Computed values

| crystal | symmetry | case | method | result | experiment |
|---|---|---|---|---|---|
| ScTaF₈ | P1̄ | - | r2SCAN+rVV10 | mass per unit volume 5.42 g/cc; atomization energy per atom 5.78 eV per atom | - |
| MgSi5 | P21/m | - | r²SCAN | mass per unit volume 2.36 g/cc; decomposition energy (negative if stable) 130 meV per atom; atomization energy per atom 4.10 eV per atom; DOS at EF 0.10 per eV per atom | - |
| Cr₂TiN₂ | C2/m | ISPIN = 1 | r²SCAN | mass per unit volume 6.24 g/cc; atomization energy per atom 5.07 eV per atom; DOS at EF 0.742 per eV per atom | - |
| BaMnNi₃ZnGaGeAs | P4/nmm | - | r²SCAN | mass per unit volume 6.96 g/cc; decomposition energy (negative if stable) 59 meV per atom; atomization energy per atom 3.88 eV per atom; DOS at EF 0.44 per eV per atom | - |
| HfNb₃TeS | P4mm | - | r²SCAN | mass per unit volume 8.62 g/cc; decomposition energy (negative if stable) 22 meV per atom; atomization energy per atom 5.86 eV per atom; DOS at EF 0.35 per eV per atom | - |
| TiNb₂Co₄Zn | P4/mmm | - | GGA-PBEsol | mass per unit volume 8.53 g/cc; decomposition energy (negative if stable) 115 meV per atom; DOS at EF 0.85 per eV per atom | - |
| SrMg₅Ge₃ | P4/nmm | - | r²SCAN | mass per unit volume 3.42 g/cc; decomposition energy (negative if stable) -2 meV per atom; atomization energy per atom 2.89 eV per atom | - |
| MoTcO₅ | C2/c | - | r²SCAN | mass per unit volume 4.42 g/cc; decomposition energy (negative if stable) 74 meV per atom; atomization energy per atom 5.55 eV per atom | - |
| BaCrHfO₆ | P1 | - | r²SCAN | mass per unit volume 5.85 g/cc; decomposition energy (negative if stable) 91 meV per atom; atomization energy per atom 6.11 eV per atom | - |
| Lu₂NiO₄ | Cccm | - | r2SCAN+U | mass per unit volume 8.59 g/cc; decomposition energy (negative if stable) 332 meV per atom | - |
| NiSn₂O₅ | P6₃/mmc | - | r2SCAN+U+rVV10 | mass per unit volume 6.52 g/cc; decomposition energy (negative if stable) 305 meV per atom; DOS at EF 0.06 per eV per atom | - |
| Cu₂Hg₂SiSe₅ | P2₁ | - | r2SCAN+rVV10 | mass per unit volume 6.75 g/cc; decomposition energy (negative if stable) 19 meV per atom; atomization energy per atom 3.11 eV per atom | - |
| Ti₂Zn₃Sn | Pm | - | r²SCAN | mass per unit volume 6.98 g/cc; decomposition energy (negative if stable) 100 meV per atom; atomization energy per atom 3.04 eV per atom; DOS at EF 0.46 per eV per atom | - |
| SrCrSnAs2 | Cmcm | - | r²SCAN | mass per unit volume 5.34 g/cc; decomposition energy (negative if stable) 111 meV per atom; atomization energy per atom 3.44 eV per atom; DOS at EF 0.40 per eV per atom | - |
| AuScTe₃ | C2/m | ISPIN = 1 | r2SCAN+rVV10 | mass per unit volume 6.79 g/cc; atomization energy per atom 3.80 eV per atom; DOS at EF 0.088 per eV per atom | - |
| La₁₂Cu₅AlSi₃S₂₈ | P3 | - | rev-vdW-DF2 | mass per unit volume 4.63 g/cc; decomposition energy (negative if stable) 26 meV per atom | - |
| Ga₂N | P222₁ | - | r²SCAN | mass per unit volume 6.08 g/cc; decomposition energy (negative if stable) 32 meV per atom; atomization energy per atom 3.89 eV per atom; DOS at EF 0.10 per eV per atom | - |
| LaVP₂ | Pbcm | - | r2SCAN+rVV10 | mass per unit volume 4.99 g/cc; decomposition energy (negative if stable) 106 meV per atom; atomization energy per atom 5.33 eV per atom; DOS at EF 0.31 per eV per atom | - |
| TiCu₃Au₂ | I4/mmm | - | r²SCAN | mass per unit volume 11.91 g/cc; decomposition energy (negative if stable) 103 meV per atom; atomization energy per atom 4.01 eV per atom; DOS at EF 0.42 per eV per atom | - |
| La₈Fe₄Ti₄GeAsP₂N₁₂ | Pm | - | r²SCAN | mass per unit volume 6.25 g/cc; atomization energy per atom 5.84 eV per atom; DOS at EF 0.049 per eV per atom | - |
| WNiRu | Pnma | - | r²SCAN | mass per unit volume 14.29 g/cc; decomposition energy (negative if stable) 38 meV per atom; atomization energy per atom 6.32 eV per atom; DOS at EF 0.92 per eV per atom | - |
| double perovskite Sr₂InSbO₆ | - | - | r²SCAN | mass per unit volume 6.30 g/cc; atomization energy per atom 4.98 eV per atom | Sr2InSbO6 (cubic, Fm-3m): density = 6.34 g/cm³ |
| PbAuInO5 | P-1 | - | r2SCAN+rVV10 | mass per unit volume 9.43 g/cc; decomposition energy (negative if stable) 101 meV per atom; atomization energy per atom 3.94 eV per atom | - |
| Cu5AlO3S | Pca21 | - | r2SCAN+rVV10 | mass per unit volume 6.06 g/cc; decomposition energy (negative if stable) 98 meV per atom; atomization energy per atom 4.68 eV per atom; DOS at EF 0.08 per eV per atom | - |
| Ca3SiSe5 | P-1 | - | r²SCAN | mass per unit volume 3.53 g/cc; decomposition energy (negative if stable) 100 meV per atom; atomization energy per atom 4.24 eV per atom | - |
| TaCN₃ | P6₃/m | - | r2SCAN+rVV10 | mass per unit volume 7.35 g/cc; decomposition energy (negative if stable) 93 meV per atom; atomization energy per atom 6.71 eV per atom | - |
| CaCdVO₃Te | P1 | - | r²SCAN | mass per unit volume 4.36 g/cc; decomposition energy (negative if stable) 61 meV per atom; atomization energy per atom 4.92 eV per atom | - |
| Bi₂MoO₅ | P1̄ | - | r2SCAN+rVV10 | mass per unit volume 6.76 g/cc; decomposition energy (negative if stable) 121 meV per atom; atomization energy per atom 4.77 eV per atom | - |
| Cu₄VO₄ | P1̄ | - | r2SCAN+U | mass per unit volume 6.28 g/cc; decomposition energy (negative if stable) 65 meV per atom | - |
| ScCrTaO₇ | C2 | - | r2SCAN+rVV10 | mass per unit volume 4.76 g/cc; atomization energy per atom 6.32 eV per atom | - |
| TaAu₂ | I4/mmm | - | r²SCAN | mass per unit volume 18.11 g/cc; decomposition energy (negative if stable) 1 meV per atom; atomization energy per atom 5.03 eV per atom; DOS at EF 0.37 per eV per atom | - |
| Sn2C | P-3m1 | - | r²SCAN | mass per unit volume 4.78 g/cc; decomposition energy (negative if stable) 97 meV per atom; atomization energy per atom 4.61 eV per atom; DOS at EF 0.11 per eV per atom | - |